DFT results

Compound	Space group	System	experiment	Functional	Remark	net magnetic moment μ [μ_B/atom]
2H-VS2	P63/mmc	-	-	LDA (VWN)	-	0.10
Na2Rh	Fm-3m, cubic	-	-	WC+SOC	-	0.23
AlB2-type manganese diboride	P6/mmm, hexagonal	-	saturation moment per atom 0.0833 μB (AlB2 type, bulk magnetic measurements)	EV93	-	0.00
ErIrSi3	I4mm, tetragonal	-	-	HSE06	-	0.49
MgVO3	Cmcm, orthorhombic	-1% uniaxial strain along [001]	-	r2SCAN+SOC	-	0.20
B2 ZnMn	-	on the lattice of TaMn	-	SCAN+rVV10	-	1.87
Eu2CuZn	R3m	-	-	rVV10+SOC	-	3.63
LiOsF6	R-3, rhombohedral	-	-	LDA	doubtful: it relaxed to a cell whose proportions differ from the given one's by over 8%	0.38